HSE06 predicts that a thin film exposing the (110) face of PtSnTe4 (~11 Å slab cut parallel to the {100} planes of the cubic parent structure) has a computed E_g^dir of 0.466 eV.

PBE+D3(BJ) predicts that chalcopyrite magnesium silicon nitride(110) surface (4.9 Å slab) has an IP of 5.08 eV.

BKS (force field) predicts that silicon dioxide(110) surface (I-4, no. 82) (18.5 Å slab) (remark: doubtful) has a surface energy per unit area of 2.47 J/m2. As measured, SiO2 (amorphous) has a mean surface energy of 0.26 J/m² (296 K, total surface energy, anhydrous, heat of solution).

PBE predicts that the (11-20) surface of 4H-ZnS (P63mc) (3.8 Å film) has a nearest-neighbor distance averaged over all atoms of 2.265 Å, a geometric slab thickness excluding atomic radii of 2.231 Å and a smallest interatomic separation of 2.264 Å.

PBE gives the (100) surface of NiFe (C2/m) (12.3 Å film) a surface energy per unit area of 2.03 J/m2.

r2SCAN+D3(BJ) gives V_S⁰ (next to 3 Mo) in MoNbS2Se2 (P3m1, no. 156) (24-atom supercell, elemental reference states) a defect formation energy of 3.66 eV.

r2SCAN predicts that Cl substituting for O in rutile-type ZrO2 (P42/mnm) (1 in 16) has a lattice parameter a of 4.943 Å, a lattice constant c of 3.284 Å, an average nearest-neighbor distance at the 3-coordinate dopant site of 2.544 Å and a ΔV/V (per-atom volumes) of 3.874 %.

PBEsol gives Ca_La in Pb5AgLa (P4/mmm, no. 123) (1-in-4 replacement) a density of electronic states g(E) within roughly 0.4 eV on either side of the Fermi level of 0.449 states/eV per atom.

HSE06@PBE predicts that a two-dimensional (2D) nanosheet of WSeTe (P-3m1, no. 164) (3 monolayers) (remark: doubtful) has an electron affinity (EA) of 3.17 eV.

vdW-DF-C09 gives a sheet of LuLaTe6 (Amm2) (1 layer) (remark: doubtful) a density of electronic states g(E) within roughly 0.2 eV on either side of the Fermi level of 0.260 states/eV per atom.

PBEsol+D3(BJ) gives zinc metasilicate (C2/m, no. 12) an electron effective mass of 0.33 m_0.

AM05 gives a neutral Li interstitial in MgZnO2 (R3m) (under +3% of biaxial strain in the (0001) plane ({111} on the underlying cubic axes), 28-atom cell, from the pure elements) (remark: doubtful: it includes the strain energy of another functional's geometry) a defect formation energy of -0.22 eV.

PBE gives NbTa2C3(10-10) surface (P-3m1, no. 164) (5.4 Å slab) a density of electronic states g(E) within roughly 0.2 eV on either side of the Fermi level of 0.348 states/eV per atom.

PBE predicts that Zn3CdS3Se (Amm2) has an E_form of -0.72 eV atom⁻¹.

PBEsol gives In5N2As3(11-20) surface (R3m, no. 160) (4.0 Å slab) a surface energy per unit area of 0.33 J/m2.

r2SCAN predicts that GeSiO4(010) surface (P21/c, no. 14) (4.4 Å slab) has an IP of 9.08 eV.